r²SCAN with half a core hole run on a-InGaZnO4 model prepared by cooling at 3 K/ps, O atom (neighbours Ga at 1.81 Å (which has 4 O), In at 2.13 Å (6 O), In at 2.20 Å (5 O), In at 2.63 Å (5 O); 2.5 Å from the defect) at an O vacancy (charge 0; the missing O was bonded to 2 In and 1 Ga; nearest metals Ga at 1.5 Å, In at 1.8 Å, In at 2.4 Å, Zn at 3.2 Å and Zn at 3.2 Å), 1 eV broadening, energy scale calibrated to ZnO's measured peak (remark: not checked against measurements; a learned potential made the glass) finished: maximum cross-section σ_max of the 1st of 4 O K-edge absorption peaks = 0.92 Mb, σ_peak (O K-edge, 2nd of 4 peaks) = 0.89 Mb, O K-edge XANES peak cross-section (peak 3 of 4) = 0.75 Mb, O K-edge NEXAFS peak height (absolute cross section, 4th of 4 peaks) = 0.80 Mb
HSE06 run on interstitial O near the interface of Al2O3 on As-terminated In0.5Ga0.5As(001), 0.4 Å into the In0.5Ga0.5As from interface 1, the upper As-terminated (001) face of In0.5Ga0.5As against Al2O3, bonded to 3 Al at charge 0, bonded to 3 Al at charge -2 (remark: one site in one model; the glass itself may hold the carrier; the defect moves or rebonds away from this site; its depth differs with its charge; this method missed its lab check) finished: optical (vertical) defect level for charge -1 → -2, referenced to the valence band edge of In0.5Ga0.5As = 1.01 eV, E_rel (q: -1 → -2, after the vertical transition) = 0.51 eV, optical (vertical) defect level for charge -2 → -1, referenced to the valence band edge of In0.5Ga0.5As = -0.03 eV, E_rel (q: -2 → -1, after the vertical transition) = 0.53 eV, mass-weighted distortion ΔQ (-1/-2) = 6.6 amu^½ Å
HSE06 run on interstitial hydrogen near the interface between HfO2 and Ge(001), 0.4 Å into the Ge from interface 2, the lower (001) face of Ge against HfO2, bonded to 1 O at charge +1, bonded to 1 O at charge -1 (remark: one site in one model; includes a wider rearrangement of the stack; its rebonding leaves an atom further out short of a bond; the H stays a proton, with its electrons on the stack's own atoms; its depth differs with its charge; this method missed its lab check) finished: U_eff = E(q+1) + E(q−1) − 2E(q) at q = 0 = -3.64 eV
r²SCAN+rVV10 run on hydroxylated (-111) face of monoclinic-phase ZrO2 bearing 4.5 bridging OH groups per square nanometer, surface Zr atom (bonded to 6 O; 1.4 Å below the adsorbate-free surface's top heavy atom) beside intact adsorbed NH3, coverage 0.75 per nm² (remark: a bond of the surface opens) finished: shortest Zr-O bond distance = 1.97 Å, maximum Zr–O bond length = 2.20 Å